PBE0-D3(BJ)/SMD//B3LYP-D4 with 12 explicit outer waters run on the aqueous equilibrium [Mo(H2O)6]³⁺ + H2PO4⁻ ⇌ [Mo(H2PO4)(H2O)5]²⁺ + H2O, ligand, in any protonation state: phosphate (remark: the same calculation in ωB97M-V/SMD missed its lab check; the method's mean absolute error on like measurements is 2.2 log units) finished: common logarithm of the equilibrium binding constant at 25 °C = 3.9
r2SCAN meta-GGA run on amorphous phase of In-Ga-Zn-O with 1:3:6 cation stoichiometry, O atom (bonded to 1 Ga and 3 Zn; 3.23 Å from the defect) at an O vacancy (charge +2; the missing O was bonded to 1 Ga and 3 Zn; nearest metals Zn at 2.2 Å, Ga at 2.5 Å, Zn at 2.6 Å, Zn at 2.7 Å and Zn at 3.4 Å) (remark: such values missed their lab check; a learned potential made the glass) finished: ¹⁷O quadrupolar coupling constant C_Q = -3.33 MHz, EFG tensor asymmetry = 0.65
r2SCAN+rVV10 run on OH-functionalized (0001) surface of 4H-SiC (one Si–OH bond per top Si atom), etch step (*C)3Si(OH) + HCl(g) → (*C)3SiCl + H2O(g) (HCl replacing OH), 0.98 nm² cell (remark: not checked against measurements; on the hexagonally stacked one of this polytype's two terraces) finished: reactant adsorption energy (negative if bound) = -0.34 eV, ΔE (separated reactants → separated products) = 0.41 eV, energy of the adsorbed products relative to the separated reactants = -0.08 eV, desorption energy of the gas-phase product = 0.50 eV
r2SCAN-D4//ωB97X-D3(BJ) run on gaseous TaBr, name: tantalum monobromide (remark: not checked against measurements; a ground state's spin is unsure) finished: EA_ad = 1.39 eV
r2SCAN on HSE06 geometries run on zinc-blende InP, In self-interstitial, charge +2, spin 1/2, about Td symmetry, nucleus: P with 4 In at 2.52 to 2.57 Å, 4.96 Å from the atom with the most spin, mean of 12 alike (remark: the isotropic part lacks core polarization) finished: isotropic hfcc a(³¹P) = 9.36 MHz, dipolar ³¹P hyperfine coupling T (A∥ = A_iso + 2T) = 1.01 MHz
DLPNO-CCSD(T)/CBS//B3LYP-D4 plus ωB97M-V/SMD solvation run on aqueous cleavage of the B-N bond of B(OH)2-NHB(NH2)2 (a cluster model of boron nitride) by F⁻, 3 further explicit waters, etchant at 1 mol/L, associative path (remark: this method missed its lab check; the change with temperature is unreliable) finished: log10 of the pseudo-first-order Eyring rate constant per bond in s⁻¹ at 80 °C and 1 mol/L etchant = -0.8
r2SCAN+rVV10 run on pristine am-InGaZnO₄ surface, Mo atom (bonded to 2 O and 2 Cl, and to 2 O of the surface) of intact adsorbed MoO2Cl2, coverage 0.86 per nm² (remark: one small patch, and a learned potential made the glass; partly dissociated, with a bond stretched by over 18%; at best metastable, as a reacted form is lower) finished: shortest Mo-O bond distance = 1.67 Å, maximum bond distance r_max(Mo–O) = 1.73 Å, shortest Mo-Cl bond distance = 2.44 Å, maximum bond distance r_max(Mo–Cl) = 2.66 Å, distance from Mo to the nearest surface O atom = 1.93 Å, longest Mo–O(surf) bond length = 2.41 Å
optB88-vdW//r2SCAN+rVV10 run on clean Mo(110), reaction SiMe(NMe2)3 → SiMe(NMe2)2* + NMe2* (SiMe(NMe2)3 = tris(dimethylamino)(methyl)silane), 1.12 nm² cell (remark: not checked against measurements) finished: reaction energy to the adsorbed products relative to the separated reactants (annealed surface) = -3.16 eV
ωB97X-D3(BJ) run on gas-phase silylation InCp + SiH4 → In(SiH3) + CpH finished: ΔS‡ (298 K, 1 bar, singlet path, vs. separated reactants) = -109.8 J/(mol K), ZPE(TS) − ΣZPE(isolated reactants) for the singlet path = -7.4 kJ mol⁻¹
RPBE//rev-vdW-DF2 run on bond scission in adsorbed CH₂NH yielding CHNH* + H* on the Si/Ti-terminated (131) plane of the C54 polymorph of TiSi₂ (Miller indices for a < b < c) (remark: not checked against measurements) finished: energy of reaction with all species adsorbed separately = 0.27 eV
LAK on r2SCAN geometries run on amorphous phase of In-Ga-Zn-O with 1:1:2 cation stoichiometry, O atom (bonded to 1 In, 1 Ga and 1 Zn; 3.30 Å from the defect) at an O vacancy holding one H (charge -1; as H on metal; the missing O was bonded to 1 In, 1 Ga and 2 Zn; nearest metals Zn at 2.1 Å, In at 2.3 Å, Zn at 2.3 Å, Ga at 2.5 Å and Ga at 3.4 Å) (remark: such values missed their lab check; a learned potential made the glass; metals trap two of the electrons, and in HSE06 such forms are almost never as stable as charge +1; includes a lasting rearrangement of the glass) finished: ¹⁷O quadrupolar coupling constant C_Q = -2.96 MHz
RPBE//rev-vdW-DF2 run on the reaction AlH3(N(CH3)3)* → AlH2(N(CH3)3)* + H* on Ru(0001) precovered with 13.8 Al per nm², 1.02 nm² cell (remark: the surface itself rearranges; no saddle, as the path falls straight to the products; further bonds break past the saddle) finished: apparent barrier along the proposed path, referenced to the gas-phase reactant = 0.00 eV
PBE0-D3(BJ) run on gaseous ZrCp(NEtMe)3 finished: dipole moment μ = 0.32 D, HOMO energy, E_HOMO = -5.57 eV, calculated ΔE_HOMO-LUMO = 5.25 eV, zero-point correction = 1086.8 kJ mol⁻¹, standard molar entropy at 298 K = 679 J/(mol K), harmonic wavenumber of the most intense infrared absorption = 2971 1/cm
HSE06 on r2SCAN+rVV10 geometries run on monoclinic HfO₂ (P21/c) alloyed with La and Ta at 3.12% and 3.12% of the metal sites, respectively, stress-free, one quasi-random Hf30LaTaO64 cell (remark: not checked against measurements) finished: energy relative to the polar orthorhombic Pca2_1 phase = -58.5 meV per formula unit
r2SCAN meta-GGA run on O-O dimer formed by self-trapped holes (peroxide, defect charge +2) in an amorphous oxide with cation ratio In:Ga:Zn = 5:1:6, mean over sites at the top of the valence band (remark: a learned potential made the glass; not checked against measurements, and a related check on crystals missed) finished: (0/2+) charge transition level below the CBM = 1.26 eV, (0/2+) charge transition level above the VBM = -0.18 eV
rev-vdW-DF2//r2SCAN+rVV10 run on initially bare Ge(100), with buckled dimers (p(2×2)), after adsorbing 4.7 Br per nm², removal of one surface atom as GeBr2(g), 1.28 nm² cell (remark: not checked against measurements; an upper bound) finished: removal energy at the easiest site found, with any ligands taken from the surface = 2.65 eV
r2SCAN + defect scattering theory run on orthorhombic Ni₅Al₃ [Cmmm], Ni-on-Al antisite, the 2b Al site, with the a axis shorter than b (remark: not checked against measurements) finished: average residual resistivity per at.% over crystal directions, dilute limit = 11.4 μΩ cm per at.%, Δρ_0,a/c in the dilute limit = 10.1 μΩ cm per at.%, specific residual resistivity along the b axis (dilute limit) = 14.7 μΩ cm per at.%, residual resistivity increase per at.% of defects along [001], dilute limit = 9.58 μΩ cm per at.%
PBEsol ΔSCF on r2SCAN+rVV10 geometries run on gaseous methoxo(methyl)bis(methylcyclopentadienyl)zirconium (Zr(MeCp)2Me(OMe)), C atom (bonded to H, 2 C and Zr; C-C 1.42 Å, C-Zr 2.52 Å; one of 4 alike), isolated molecule (remark: its lab check passed, but lacked some of these elements) finished: C 1s ionization potential (IP, relative to vacuum, aligned to one experimental line) = 289.82 eV, C 1s core-level shift with respect to C bound to 4 H atoms in gaseous CH₄ = -1.02 eV
a collision-limit estimate on PBE0-D3(BJ) run on gas-phase reaction Ir(thd)3 → Ir(thd)2 + thd, thd: 2,2,6,6-tetramethyl-3,5-heptanedionato (remark: not checked against measurements) finished: log10 of the upper limit to the high-pressure-limit rate constant (s⁻¹) at 200 °C = -13.4, log10 of the upper limit to the high-pressure-limit rate constant (s⁻¹) at 300 °C = -7.0, log10 of the upper limit to the high-pressure-limit rate constant (s⁻¹) at 400 °C = -2.5
scalar-relativistic r2SCAN run on an isolated pair of neutral Sc and Fe atoms, lowest electronic state found, positive if the Fe end is positive finished: dipole moment function μ(R) at R = 0.5 Å = -2.11 D, dipole moment function μ(R) at R = 0.6 Å = 0.85 D, dipole moment function μ(R) at R = 0.7 Å = -0.21 D, dipole moment function μ(R) at R = 0.8 Å = -1.03 D, dipole moment function μ(R) at R = 0.9 Å = -2.04 D, dipole moment function μ(R) at R = 1 Å = -2.80 D
r2SCAN+rVV10 run on (0001) face of β-Si₃N₄ (6.0 NH₂ + 6.0 NH per nm²) after adsorption of 2.7 HCl per nm², 1.50 nm² cell finished: mean Bader charge of added H bonded to 1 N = 0.47 e, average H–N distance for added H with 1 bonded N neighbours = 1.041 Å
HSE06 hybrid DFT run on wurtzite GaN [P6₃mc], Fe-vacancy pair (Fe_Ga–V_N), charge +1, spin 5/2, about Cs symmetry, nucleus: Ga with 4 N at 1.94 to 1.96 Å, 3.19 Å from the atom with the most spin, mean of 2 alike (remark: the isotropic part lacks core polarization) finished: smallest-magnitude principal value of the ⁶⁹Ga hyperfine tensor = 6.09 MHz, gallium-69 hyperfine parameter along the principal axis of second-strongest coupling = 6.74 MHz, ⁶⁹Ga principal hyperfine coupling constant (largest in magnitude) = 10.1 MHz
optB88-vdW//rev-vdW-DF2 run on the reaction CHNH* → CNH* + H* on Al-terminated γ-TiAl(110) (remark: the same calculation in rev-vdW-DF2 missed its lab check) finished: activation barrier relative to the adsorbed reactant = 0.29 eV
LAK + Boltzmann transport with a constant mean free path run on tetragonal CaGa₂Al₂ [I4/mmm], r2SCAN structure (remark: not checked against measurements) finished: orbital magnetoresistance with the field perpendicular to the current (three-axis average, field × mean free path = 100 T nm) = 4.3 %, orbital magnetoresistance with the field perpendicular to the current (three-axis average, field × mean free path = 1000 T nm) = 75 %, orbital magnetoresistance with field parallel to current (average of three axes, B times mean free path = 100 T nm) = 2.3 %, orbital magnetoresistance with field parallel to current (average of three axes, B times mean free path = 1000 T nm) = 25 %
B2GP-PLYP-D3(BJ)//ωB97X-D3(BJ) run on gas-phase dissociative ionization e⁻ + InMe3(CO) → InMe2(CO) + CH3⁺ + 2 e⁻ (remark: not checked against measurements) finished: 0 K thermochemical limit for the reaction = 12.46 eV
r2SCAN+rVV10 run on Pd_W in free-standing monolayer 2H-WSe₂ (remark: such values missed their lab check) finished: (0/+) charge transition level above the VBM = 0.20 eV, (0/+) charge transition level below the CBM = 1.50 eV, (+1/0) charge transition level relative to the vacuum level = -5.15 eV, (−/0) charge transition level above the VBM = 1.16 eV, (−/0) charge transition level below the CBM = 0.54 eV, (0/-1) charge transition level relative to the vacuum level = -4.18 eV
ωB97M-V/C-PCM//B3LYP-D4 run on oxidation of the Si–Ge bond in the SiGe cluster model Si(GeH₃)₂(OH)-GeH₃ by H₂O₂ in aqueous solution, 3 further explicit waters, etchant at 1 mol/L, multistep oxidation (remark: this method missed its lab check) finished: free energy of the pre-reaction complex with respect to the isolated reactants at 25 °C = 29.1 kJ mol⁻¹, free energy of intermediate 1 (adduct) at 25 °C with respect to the separated reactants = 83.4 kJ mol⁻¹, ΔG(separated reactants → TS2) at 25 °C (H transfer) = 89.5 kJ mol⁻¹, G_rel of intermediate 2 (adduct, 25 °C, reference: reactants at infinite separation) = 71.2 kJ mol⁻¹, Gibbs energy of the third transition state relative to the separated reactants (Ge-O forms, Si-Ge breaks, O-O breaks and 3 H transfers, 25 °C) = 89.3 kJ/mol, ΔG of the product complex vs. separated reactants (25 °C) = -423.0 kJ mol⁻¹
transition-state theory on HSE06-D3(BJ)//r2SCAN+rVV10 run on amorphous SiO₂ with 4.1×10¹⁴ OH/cm², MoO2Cl2 adsorbed on a full inhibitor layer of trimethoxy(propyl)silane (bound by Si(nPr)(OMe)3 + H* → SiC5H13O2* + CH4O; 2.8 per nm²), less one molecule per cell,, 1.45 nm² cell (remark: not checked against measurements; one patch of a glass that a learned potential made; the slab has a lower form; with estimated vibrations) finished: Arrhenius desorption activation energy of the intact molecule at 400 °C = 0.88 eV, common logarithm of k_des in s⁻¹ for the molecularly adsorbed species leaving intact at 250 °C = 9.1, common logarithm of k_des in s⁻¹ for the molecularly adsorbed species leaving intact at 400 °C = 11.0, common logarithm of k_des in s⁻¹ for the molecularly adsorbed species leaving intact at 550 °C = 12.2
ωB97M-V//ωB97X-D3(BJ) run on polar dissociation of an isolated RuOBr₂ molecule to RuOBr⁺ and Br⁻ by electron impact (remark: not checked against measurements; a ground state's spin is unsure) finished: 0 K thermochemical limit for the reaction = 8.62 eV
harmonic transition-state theory on r2SCAN+rVV10//rev-vdW-DF2 run on Si₂H₆(ads) → SiH₃SiH₂(ads) + H(ads) on Ni-terminated δ-Ni₂Si(100) (axes b < a < c) (remark: the same calculation in rev-vdW-DF2 missed its lab check on barriers; a bond is so stretched that an adsorbate may be little more than its pieces; it probably has a faster way to split) finished: log10 of the reverse rate coefficient in s⁻¹ per surface site at 300 °C, for unit coverages of the reacting species = 11.7
r2SCAN+rVV10 run on pseudomorphic Au on bare TiC(100), 3 monolayers finished: vacuum level relative to the Fermi level = 5.26 eV, shortest bond from the contact layer to a substrate C atom = 2.14 Å, q_Bader per atom (first layer) = -0.11 e, absolute Hirshfeld spin moment per atom of the top layer = 0.00 Bohr magnetons, top-layer d-band center, ε_d − E_F = -3.32 eV
r2SCAN+rVV10 run on dimerized Si₀.₅Ge₀.₅(100)-(2×1) with all dimer atoms singly capped by fluorine, etch step (*Ge)2(*GeF)SiF + H(g) → (*Ge)(*GeF)SiHF + *Ge• (H• breaking the Si-Ge back bond, from the Si side), at a site with one Si that starts bonded to F at 1.59, Ge at 2.38, Ge at 2.38 and Ge at 2.46 Å, whose 2.38 Å bond breaks, 1.22 nm² cell (remark: not checked against measurements; one random arrangement of the alloy) finished: relative energy of the product (separated reactants = 0) = -1.34 eV, reaction energy ΔE at the best site identified (product minus isolated reactants) = -1.40 eV